Relaxed structures from a DFT study of these cases:
- a bilayer of MoSSe (Se-Mo-S from the bottom) on MoSSe (S-Mo-Se from the bottom) in AbA BcB stacking; at +2% biaxial strain, sites lettered from the bottom, anions in capitals
- a bilayer of MoSSe (Se-Mo-S from the bottom) on MoSSe (S-Mo-Se from the bottom) midway between AbA BcB and AbA CaC stacking; at +2% biaxial strain, sites lettered from the bottom, anions in capitals
- a bilayer of MoSSe (Se-Mo-S from the bottom) on MoSSe (S-Mo-Se from the bottom) in AbA AbA stacking; at +2% biaxial strain, sites lettered from the bottom, anions in capitals
- a bilayer of MoSSe (Se-Mo-S from the bottom) on MoSSe (S-Mo-Se from the bottom) sliding from AbA BcB to AbA CaC stacking; at +2% biaxial strain, sites lettered from the bottom, anions in capitals
- a bilayer of MoSSe (Se-Mo-S from the bottom) on MoSSe (S-Mo-Se from the bottom) with its upper layer shifted 1/6 of the cell's long diagonal from AbA AbA stacking; at +2% biaxial strain, sites lettered from the bottom, anions in capitals
- a bilayer of MoSSe (Se-Mo-S from the bottom) on MoSSe (S-Mo-Se from the bottom) with its upper layer shifted 5/12 of the cell's long diagonal from AbA AbA stacking; at +2% biaxial strain, sites lettered from the bottom, anions in capitals

They can include metastable forms, forms that only their symmetry keeps from distorting, and reference structures, such as a clean host or a free molecule. Many lattices were held, and may come from another functional.

A free-standing sheet (2 Mo, 2 S and 2 Se atoms), relaxed in r2SCAN+rVV10:
6
Lattice="2.8581 -1.6501 0 2.8581 1.6501 0 0 0 24" pbc="T T F"
S 0 0 6.878
Mo 1.905 0 8.383
Se 0 0 10.057
Se 0 0 13.943
Mo 1.905 0 15.617
S 0 0 17.122

A free-standing sheet (2 Mo, 2 S and 2 Se atoms), relaxed in r2SCAN+rVV10 with the layers' lateral shift held:
6
Lattice="2.8581 -1.6501 0 2.8581 1.6501 0 0 0 24" pbc="T T F"
S 0.003 0 7.009
Mo 1.906 0 8.514
Se 5.713 0 10.187
Se 0.956 0 13.813
Mo 2.858 0 15.486
S 0.95 0 16.991

A free-standing sheet (2 Mo, 2 S and 2 Se atoms), relaxed in r2SCAN+rVV10:
6
Lattice="2.8581 -1.6501 0 2.8581 1.6501 0 0 0 24" pbc="T T F"
S 0 0 7.184
Mo 1.905 0 8.689
Se 0 0 10.363
Se 1.905 0 13.638
Mo 3.811 0 15.31
S 1.905 0 16.816

A free-standing sheet (2 Mo, 2 S and 2 Se atoms), relaxed in r2SCAN+rVV10 with the layers' lateral shift held:
6
Lattice="2.8581 -1.6501 0 2.8581 1.6501 0 0 0 24" pbc="T T F"
S 5.715 0 7.156
Mo 1.905 0 8.661
Se 0.001 0 10.335
Se 2.38 0 13.666
Mo 4.287 0 15.338
S 2.383 0 16.844

A free-standing sheet (2 Mo, 2 S and 2 Se atoms), relaxed in r2SCAN+rVV10 with the layers' lateral shift held:
6
Lattice="2.8581 -1.6501 0 2.8581 1.6501 0 0 0 24" pbc="T T F"
S 0 0 7.129
Mo 1.905 0 8.634
Se 0 0 10.308
Se 2.858 0 13.692
Mo 4.764 0 15.366
S 2.858 0 16.871

A free-standing sheet (2 Mo, 2 S and 2 Se atoms), relaxed in rev-vdW-DF2:
6
Lattice="2.8512 -1.6462 0 2.8512 1.6462 0 0 0 24" pbc="T T F"
S 0 0 6.892
Mo 1.901 0 8.408
Se 0 0 10.1
Se 0 0 13.9
Mo 1.901 0 15.592
S 0 0 17.108

A free-standing sheet (2 Mo, 2 S and 2 Se atoms), relaxed in rev-vdW-DF2 with the layers' lateral shift held:
6
Lattice="2.8512 -1.6462 0 2.8512 1.6462 0 0 0 24" pbc="T T F"
S 0.003 0 7.018
Mo 1.901 0 8.533
Se 5.699 0 10.226
Se 0.954 0 13.775
Mo 2.851 0 15.466
S 0.947 0 16.982

A free-standing sheet (2 Mo, 2 S and 2 Se atoms), relaxed in rev-vdW-DF2:
6
Lattice="2.8512 -1.6462 0 2.8512 1.6462 0 0 0 24" pbc="T T F"
S 0 0 7.206
Mo 1.901 0 8.721
Se 0 0 10.414
Se 1.901 0 13.587
Mo 3.802 0 15.278
S 1.901 0 16.794

A free-standing sheet (2 Mo, 2 S and 2 Se atoms), relaxed in rev-vdW-DF2 with the layers' lateral shift held:
6
Lattice="2.8512 -1.6462 0 2.8512 1.6462 0 0 0 24" pbc="T T F"
S 5.701 0 7.173
Mo 1.901 0 8.689
Se 0.002 0 10.381
Se 2.375 0 13.62
Mo 4.277 0 15.311
S 2.377 0 16.827

A free-standing sheet (2 Mo, 2 S and 2 Se atoms), relaxed in rev-vdW-DF2 with the layers' lateral shift held:
6
Lattice="2.8512 -1.6462 0 2.8512 1.6462 0 0 0 24" pbc="T T F"
S 0 0 7.145
Mo 1.901 0 8.661
Se 0 0 10.352
Se 2.852 0 13.648
Mo 4.752 0 15.339
S 2.851 0 16.855

A free-standing sheet (2 Mo, 2 S and 2 Se atoms), relaxed in optB86b-vdW:
6
Lattice="2.8491 -1.6449 0 2.8491 1.6449 0 0 0 24" pbc="T T F"
S 0 0 6.889
Mo 1.899 0 8.405
Se 0 0 10.098
Se 0 0 13.902
Mo 1.899 0 15.595
S 0 0 17.111

A free-standing sheet (2 Mo, 2 S and 2 Se atoms), relaxed in optB86b-vdW with the layers' lateral shift held:
6
Lattice="2.8491 -1.6449 0 2.8491 1.6449 0 0 0 24" pbc="T T F"
S 0.003 0 7.012
Mo 1.9 0 8.529
Se 5.695 0 10.221
Se 0.953 0 13.779
Mo 2.849 0 15.471
S 0.947 0 16.988

A free-standing sheet (2 Mo, 2 S and 2 Se atoms), relaxed in optB86b-vdW:
6
Lattice="2.8491 -1.6449 0 2.8491 1.6449 0 0 0 24" pbc="T T F"
S 0 0 7.199
Mo 1.899 0 8.715
Se 0 0 10.408
Se 1.899 0 13.593
Mo 3.799 0 15.284
S 1.899 0 16.801

A free-standing sheet (2 Mo, 2 S and 2 Se atoms), relaxed in optB86b-vdW with the layers' lateral shift held:
6
Lattice="2.8491 -1.6449 0 2.8491 1.6449 0 0 0 24" pbc="T T F"
S 5.697 0 7.166
Mo 1.899 0 8.682
Se 0.002 0 10.374
Se 2.373 0 13.626
Mo 4.274 0 15.318
S 2.375 0 16.834

A free-standing sheet (2 Mo, 2 S and 2 Se atoms), relaxed in optB86b-vdW with the layers' lateral shift held:
6
Lattice="2.8491 -1.6449 0 2.8491 1.6449 0 0 0 24" pbc="T T F"
S 0 0 7.138
Mo 1.899 0 8.655
Se 0 0 10.347
Se 2.849 0 13.653
Mo 4.748 0 15.345
S 2.849 0 16.862

A free-standing sheet (2 Mo, 2 S and 2 Se atoms), relaxed in LDA:
6
Lattice="2.8104 -1.6226 0 2.8104 1.6226 0 0 0 24" pbc="T T F"
S 0 0 6.918
Mo 1.874 0 8.419
Se 0 0 10.093
Se 0 0 13.907
Mo 1.874 0 15.581
S 0 0 17.082

A free-standing sheet (2 Mo, 2 S and 2 Se atoms), relaxed in LDA with the layers' lateral shift held:
6
Lattice="2.8104 -1.6226 0 2.8104 1.6226 0 0 0 24" pbc="T T F"
S 0.003 0 7.064
Mo 1.874 0 8.565
Se 5.618 0 10.24
Se 0.939 0 13.76
Mo 2.81 0 15.435
S 0.934 0 16.936

A free-standing sheet (2 Mo, 2 S and 2 Se atoms), relaxed in LDA:
6
Lattice="2.8104 -1.6226 0 2.8104 1.6226 0 0 0 24" pbc="T T F"
S 0 0 7.298
Mo 1.874 0 8.797
Se 0 0 10.474
Se 1.874 0 13.527
Mo 3.747 0 15.202
S 1.874 0 16.703

A free-standing sheet (2 Mo, 2 S and 2 Se atoms), relaxed in LDA with the layers' lateral shift held:
6
Lattice="2.8104 -1.6226 0 2.8104 1.6226 0 0 0 24" pbc="T T F"
S 5.619 0 7.256
Mo 1.873 0 8.756
Se 0.002 0 10.432
Se 2.341 0 13.569
Mo 4.216 0 15.243
S 2.343 0 16.744

A free-standing sheet (2 Mo, 2 S and 2 Se atoms), relaxed in LDA with the layers' lateral shift held:
6
Lattice="2.8104 -1.6226 0 2.8104 1.6226 0 0 0 24" pbc="T T F"
S 0 0 7.223
Mo 1.874 0 8.723
Se 0.001 0 10.398
Se 2.811 0 13.602
Mo 4.684 0 15.277
S 2.81 0 16.777

A free-standing sheet (2 Mo, 2 S and 2 Se atoms), relaxed in r2SCAN+rVV10 with the layers' lateral shift held:
6
Lattice="2.8581 -1.6501 0 2.8581 1.6501 0 0 0 24" pbc="T T F"
S 2.858 1.647 7.079
Mo 1.905 -0.001 8.584
Se 2.858 -1.646 10.257
Se 2.858 0.409 13.743
Mo 4.764 0.413 15.416
S 2.858 0.416 16.921
